At the r²SCAN+D4 level, a neutral P vacancy in B6PAs3Sb2 in P3m1 (48-atom cell, from the pure elements) (remark: doubtful: it includes the strain energy of another functional's geometry) shows a formation energy of 3.99 eV. According to DFT-r2SCAN, a neutral vacant Au site (Va_Au) (next to 9 Au, 1 La and 4 Zn) in LaAu7Zn5 in C2, monoclinic (26-atom supercell, elemental reference states) has a formation energy of 0.72 eV. According to DFT-PBEsol, a neutral vacant In site (Va_In) (site 4 of 5) in In12SnBi3 in P4/mmm, tetragonal (32-atom supercell, elemental reference states) has a formation energy of 0.33 eV. According to DFT-PBEsol, a neutral vacant Cu site (Va_Cu) (site 1 of 2) in ZrCu6Ga6 in C2/m, monoclinic (26-atom supercell, elemental reference states) has a formation energy of 0.83 eV. At the r²SCAN+rVV10 level, a neutral Ti vacancy (site 2 of 2) in ScTi2VO6 in R3 (40-atom cell, from the pure elements) (remark: doubtful: it includes the strain energy of another functional's geometry) shows a formation energy of 2.68 eV. According to vdW-DF3-opt1, the neutral H interstitial (H_i) in RbK3Cu2As2 in Pm, monoclinic (32-atom supercell, elemental reference states) has a formation energy of 0.54 eV. At the DFT-HSE06 level, a neutral Sb-on-P antisite in Al4PSb3 in R3m (32-atom cell, from the pure elements) (remark: doubtful: it includes the strain energy of another functional's geometry) shows a formation energy of 0.38 eV. According to DFT-r2SCAN, a neutral vacant Pb site (Va_Pb) (site 1 of 4) in Pb6SeTe5 in Pmmm, orthorhombic (24-atom supercell, elemental reference states) has a formation energy of 2.32 eV. According to optB86b-vdW, a neutral Pd antisite on the In site (Pd_In) in MnPd6In in P4/mmm, tetragonal (32-atom supercell, elemental reference states) (remark: doubtful: it includes the strain energy of another functional's geometry) has a formation energy of 1.73 eV. According to DFT-PBEsol, the neutral N interstitial (N_i) in HfWZn4 in F-43m, cubic (24-atom supercell, elemental reference states) has a formation energy of -0.21 eV. At the DFT-r2SCAN level, a neutral vacant Ba site (Va_Ba) (4-fold site) in Ba2Ag in P31m, trigonal (Ba-rich environment, 27 atoms per supercell) (remark: doubtful: it includes the strain energy of another functional's geometry) shows a formation energy of 0.23 eV. According to DFT-HSE06, a neutral vacant Ca site (Va_Ca) in Ca2NiZn7 in P-4m2, tetragonal (30-atom supercell, elemental reference states) (remark: doubtful: it includes the strain energy of another functional's geometry) has a formation energy of 2.78 eV. According to r²SCAN+D4, a neutral vacant Al site (Va_Al) (site 3 of 3) in Ga2Al3As4Sb in Imm2, orthorhombic (30-atom supercell, elemental reference states) (remark: doubtful: it includes the strain energy of another functional's geometry) has a formation energy of 4.48 eV. According to r²SCAN+SOC, a neutral Te-on-Se antisite (site 1 of 3) in CdZn6Se3Te4 in R3m (42-atom cell, from the pure elements) (remark: doubtful: it includes the strain energy of another functional's geometry) has a formation energy of 0.39 eV. According to DFT-PBEsol, a neutral Sb antisite on the P site (Sb_P) (site 2 of 2) in In3NPSb in Cm, monoclinic (36-atom supercell, elemental reference states) has a formation energy of 0.87 eV. According to DFT-r2SCAN, a neutral Ga antisite on the Ge site (Ga_Ge) (5-fold site) in Ba2AgGa4Ge3 in P-4m2, tetragonal (30-atom supercell, elemental reference states) has a formation energy of -0.25 eV.